compound	space group	functional	volume [Å³ per atom]
orthorhombic Mg2 O4 Pt1	Cmmm	HSE06	11.0